Simulation summary

According to r²SCAN, the (111) surface of low-temperature monoclinic BaBiO3 (P21/c) (ending in 2 O over 2 O and O) has a perpendicular relaxation of the outermost oxygen atoms away from the slab's central plane of -0.46 Å.
According to r²SCAN, the (0001) surface of ScTaN2 (P63/mmc) (ending in half a plane of Sc over N) has a perpendicular relaxation of the outermost scandium atoms away from the slab's central plane of -0.29 Å.
At the r²SCAN level, the (101) face of LaAgOS (lanthanum silver oxysulfide) (P4/nmm, no. 129) (top layer S, then AgO) shows a perpendicular relaxation of the outermost sulfur atoms away from the slab's central plane of -0.07 Å.
At the r2SCAN+rVV10 level, Na1 Nd1 Se2(10-11) surface (R-3m, no. 166) (top layer a half-occupied layer of Na, then Se) shows a perpendicular relaxation of the outermost sodium atoms away from the slab's central plane of -0.32 Å.
At the r²SCAN level, Au1 In4 Rh1(100) surface (P4/mmm, no. 123) (top layer a half-occupied layer of AuIn$_{2}$, then RhIn$_{2}$) shows a perpendicular relaxation of the outermost gold atoms away from the slab's central plane of -0.21 Å and a perpendicular relaxation of the outermost indium atoms away from the slab's central plane of -0.13 Å.
According to r2SCAN+rVV10, Cd1 Hg3 Te4(110) surface (Pmn2$_{1}$, no. 31) (top layer CdTe, then HgTe) has a perpendicular relaxation of the outermost cadmium atoms away from the slab's central plane of -0.73 Å and a perpendicular relaxation of the outermost tellurium atoms away from the slab's central plane of 0.18 Å.
At the r2SCAN+U level, double perovskite La$_{2}$CoFeO$_{6}$(11-20) surface (R-3, no. 148) (top layer 2 O, then O) shows a perpendicular relaxation of the outermost oxygen atoms away from the slab's central plane of -0.23 Å.
According to r2SCAN+U, Cu2 Mn3 O8(110) surface (C2/m, no. 12) (top layer O, then O and Cu) has a perpendicular relaxation of the outermost oxygen atoms away from the slab's central plane of 0.10 Å.
According to r²SCAN, the (10-11) surface of Fe5Si3 (P63/mcm) (ending in Fe over FeSi) has a perpendicular relaxation of the outermost iron atoms away from the slab's central plane of -0.61 Å.
According to r²SCAN, Ga5 Y3(100) surface (Pnma, no. 62) (top layer Ga, then Y) has a perpendicular relaxation of the outermost gallium atoms away from the slab's central plane of -0.53 Å.
According to r²SCAN, the (0001) surface of Fe3SnGe (R-3m) (ending in half a plane of Sn over Fe3Ge) has a perpendicular relaxation of the outermost tin atoms away from the slab's central plane of 0.06 Å.
According to r²SCAN, the (110) surface of PrCrB4 (Pbam) (ending in PrB over B) has a perpendicular relaxation of the outermost boron atoms away from the slab's central plane of -0.15 Å and a perpendicular relaxation of the outermost praseodymium atoms away from the slab's central plane of 0.09 Å.
According to r2SCAN+U, the (01-2) surface of Sr2CoWO6 (P-1) (ending in O over O) has a perpendicular relaxation of the outermost oxygen atoms away from the slab's central plane of -0.20 Å.
According to r2SCAN+rVV10, Ca$_{4}$Mg[B$_{4}$O$_{6}$(OH)$_{6}$](CO$_{3}$)$_{2}$(100) surface (C2/m, no. 12) (top layer H, then 2 O) has a perpendicular relaxation of the outermost hydrogen atoms away from the slab's central plane of 0.05 Å.
At the r²SCAN level, Ba2 O10 P2 U1(01-1) surface (P-1, no. 2) (top layer O, then 2 O) shows a perpendicular relaxation of the outermost oxygen atoms away from the slab's central plane of 0.00 Å.
According to r²SCAN, filled Re3B-type V$_{3}$PN(130) surface (top layer P, then V) has a perpendicular relaxation of the outermost phosphorus atoms away from the slab's central plane of 0.09 Å.
According to r²SCAN, the (111) surface of Lu2CdS4 (Fd-3m) (ending in half a plane of Lu over Cd) has a perpendicular relaxation of the outermost lutetium atoms away from the slab's central plane of -0.38 Å.
At the r2SCAN+rVV10 level, the (100) surface of rock-salt PbSe (Fm-3m) (ending in PbSe over PbSe) shows a perpendicular relaxation of the outermost lead atoms away from the slab's central plane of -0.10 Å and a perpendicular relaxation of the outermost selenium atoms away from the slab's central plane of -0.05 Å.
At the r²SCAN level, the (112) surface of Sr2Pt3ZnGe4 (P-4m2) (ending in PtGe over Sr2PtZnGe2) shows a perpendicular relaxation of the outermost germanium atoms away from the slab's central plane of -0.22 Å and a perpendicular relaxation of the outermost platinum atoms away from the slab's central plane of -0.30 Å.
According to r²SCAN, the (102) surface of NaLaTiO4 (P4/nmm) (ending in Na over O) has a perpendicular relaxation of the outermost sodium atoms away from the slab's central plane of -0.36 Å.
According to r²SCAN, the (110) surface of Ca5AuZn2 (I4/mcm) (ending in half a plane of Ca2Au2 over 2 Ca) has a perpendicular relaxation of the outermost gold atoms away from the slab's central plane of -0.47 Å and a perpendicular relaxation of the outermost calcium atoms away from the slab's central plane of 0.20 Å.
At the r²SCAN level, the (100) surface of YbSb2S4 (Pnma) (ending in S over YbS and Sb) shows a perpendicular relaxation of the outermost sulfur atoms away from the slab's central plane of 0.01 Å.
At the r²SCAN level, La2 O4(201) surface (C2/m, no. 12) (top layer O, then La) shows a perpendicular relaxation of the outermost oxygen atoms away from the slab's central plane of -0.19 Å.
According to r²SCAN, the (101) face of CaFe$_{2}$As$_{2}$ (Ca122) (I4/mmm, no. 139) (top layer As, then Fe) has a perpendicular relaxation of the outermost arsenic atoms away from the slab's central plane of 0.07 Å.